First-principles data

| Compound | System | Method | Remark | Lower limit of log10 r_uptake(W(110)) − log10 r_uptake(SiOCH) at 150 °C | Upper bound for the uptake rate on W(110) relative to that on SiOCH, as log10, at 150 °C |
|---|---|---|---|---|---|
| W(110) (bare) versus SiOCH, represented by methylated amorphous SiO2 with 2.8 Si–CH3 and 1.4 OH per nm² | initial uptake of bis(ethylcyclopentadienyl)ruthenium after the inhibitor acetic acid (100 Pa; a layer with a one-molecule gap in each cell wherever it stays, which leaves SiOCH with none), gas-phase precursor at a pressure of 10 Pa | transition-state theory on rev-vdW-DF2//r2SCAN+rVV10 (no better than guessing on published processes) | this method missed its lab check on sticking probabilities; first steps on ideal surfaces, not a film's selectivity; one patch of a glass that a learned potential made; the limits are for a further step that takes 1 s or no time; the slab may have a lower form; this approach missed its lab check on selectivity; uptake on SiOCH may be too high; uptake on W(110) is rough | -2.2 | 0.7 |